Computed values

r²SCAN gives Ho3AlN (Pm-3m, no. 221) a volume of 21.0 Å³/atom.

r²SCAN gives In3Se2S2 (C2/m, no. 12) a density of 5.60 g/cm³, an energy above competing phases of 54 meV/atom, a cohesive energy of 3.26 eV/atom and a states at Fermi level of 0.17 per eV per atom.

r²SCAN predicts that La2CuGe6 (Amm2, no. 38) has a calculated band gap of 0.00 eV.

r²SCAN predicts that Ca2CdP2 (Cmc2_1, no. 36) has a formation energy of -1.09 eV/atom.

r2SCAN+rVV10 predicts that Mg2CdS3 (Cc, no. 9) has a volume of 23.3 Å³/atom.

r²SCAN gives PrCo2Ge2 (I4/mmm, no. 139) a shear modulus of 71 GPa and a Young's modulus of 175 GPa.

RPBE gives a (101)-oriented surface of Sr2Au3Zn5 (Ibam, no. 72) (remark: relaxed again to a volume 8% larger than its try's) an adsorption energy of COOH by RPBE of -0.65 eV, an adsorption energy of HCOO by RPBE of -1.81 eV and an adsorption energy of COOH less that of HCOO by RPBE of 1.153 eV.

optB86b-vdW gives GaBr (Cmcm) a formation energy of -0.59 eV/atom.